| Compound | Space group | Functional | Result | experiment |
|---|---|---|---|---|
| CdP2 | I4122 | r2SCAN | mh (∥ ab) 0.72 m₀; c-axis hole mass mh,c 0.38 m₀ | - |
| Cs2PuI6 | Fm-3m | r²SCAN+rVV10 | energy above the convex hull 7 meV/atom; cohesive energy per atom 3.02 eV atom⁻¹; crystal density 5.18 g/cm³; energy of formation including the spin-orbit interaction -1.487 eV atom⁻¹ | - |
| BaSrZnGa | R3m | r²SCAN+rVV10 | real part of the dielectric function at 633 nm -6.2; Im(ε) at 633 nm 12 | - |
| FeAuSn2 | P-3m1 | r2SCAN | mean atoms-in-molecules (AIM) basin volume for Fe 13.6 Å^3; mean atoms-in-molecules (AIM) basin volume for Au 24.3 Å^3; mean atoms-in-molecules (AIM) basin volume for Sn 22.4 Å^3 | - |
| Rb3AuAt2 | Immm | r²SCAN+rVV10 | mean net atomic charge of Rb from Bader analysis 0.80 e; mean net atomic charge of Au from Bader analysis -0.81 e; mean net atomic charge of At from Bader analysis -0.79 e | - |
| AgZn2Ga8 | C2/m | r2SCAN | mean atoms-in-molecules (AIM) basin volume for Ag 18.8 Å^3; mean atoms-in-molecules (AIM) basin volume for Zn 16.2 Å^3; mean atoms-in-molecules (AIM) basin volume for Ga 19.2 Å^3 | - |
| tetragonal ADA (NH6AsO4) | - | r2SCAN | energy above the convex hull 52 meV/atom; cohesive energy per atom 3.67 eV atom⁻¹; crystal density 2.40 g/cm³ | density 2.311 g/cm³ (tetragonal) |
| NbV2Ru3 | Pmma | r2SCAN | ρλ figure of merit along the worst transport axis 57.1 ×10⁻¹⁶ Ω m² | - |
| Ba5PtAg | P21/m | r2SCAN | ρλ figure of merit along the worst transport axis 67.0 ×10⁻¹⁶ Ω m²; transport spin polarisation -7 % | - |
| MgVAs2O7 | P21/c | r²SCAN+U | average electron effective mass 12.00 m₀ | - |
| YPtGa3 | I4mm | r2SCAN | ρλ figure of merit along the worst transport axis 14.6 ×10⁻¹⁶ Ω m² | - |
| ScRh2PtB | P4/mmm | r2SCAN | ρλ figure of merit along the worst transport axis 310 ×10⁻¹⁶ Ω m² | - |